Calculated properties

| crystal | symmetry | case | method | remark | result |
|---|---|---|---|---|---|
| TiNbMo | Fmm2 | - | r2SCAN | - | ΔH<sub>f</sub> -0.03 eV/atom |
| PdAu2 | C2/m | - | r2SCAN+rVV10 | - | V/N 16.3 Å³ per atom |
| Na<sub>2</sub>Ga<sub>2</sub>GeS<sub>6</sub> | Fdd2 | - | r2SCAN | - | bulk modulus B 29 GPa |
| YNi<sub>7</sub>O<sub>12</sub> | Im-3 | - | r2SCAN | - | volumetric mass density 6.29 g/cm³; E<sub>coh</sub> 4.93 eV/atom; total DOS at the Fermi energy 0.16 per eV per atom |
| Ir3Se8 | R-3 | (02-21) surface | r2SCAN+rVV10 | - | surface energy γ 0.99 J/m^2 |
| Tl<sub>3</sub>AsSe<sub>3</sub> (11-23) | R3m | - | r2SCAN | - | surface energy γ 0.16 J/m^2 |
| NaNd4Se5 | I4/m | - | r2SCAN | - | ΔH<sub>f</sub> -2.06 eV/atom |
| Bi<sub>3</sub>In<sub>3</sub>S<sub>8</sub> | R-3m | - | r2SCAN+rVV10 | - | V/N 26.5 Å³ per atom |
| MgSn(AsO<sub>4</sub>)<sub>2</sub> | C2/m | - | r2SCAN | - | ΔH<sub>f</sub> -1.76 eV/atom |
| Hf<sub>3</sub>Se<sub>5</sub> | P31m | - | vdW-DF-cx | the magnetic order is undecided | total magnetic moment per atom 0.13 μ_B/atom |
| K2CdGeS4 | I-42m | - | r2SCAN+rVV10 | - | V/N 23.9 Å³ per atom |
| Ni<sub>13</sub>Zn<sub>3</sub> (001) | I4/mmm | - | r2SCAN | - | surface energy γ 2.18 J/m^2 |
| LuMg4Al3Cr4S16 | P2/m | - | r2SCAN | - | ΔH<sub>f</sub> -1.40 eV/atom |
| Y<sub>6</sub>VO<sub>12</sub> | R-3 | - | r2SCAN | - | volumetric mass density 5.17 g/cm³; E<sub>compound</sub> − E<sub>competing</sub> phases 99 meV/atom; E<sub>coh</sub> 6.83 eV/atom; total DOS at the Fermi energy 0.45 per eV per atom |
| PbZn<sub>16</sub>Si<sub>7</sub>O<sub>40</sub> | Cm | - | r2SCAN | - | total magnetic moment per atom 0.00 μ_B/atom |
| CaCo2Ga3 | Cmcm | (100) surface | r2SCAN | on the CaGa side of (100), N next to Ca, H to Ca and Ga | r²SCAN barrier height ΔE‡ for dissociating adsorbed NH<sub>3</sub> 0.66 eV; E<sub>TS</sub> for NH<sub>3</sub> dissociation in r2SCAN -0.177 eV |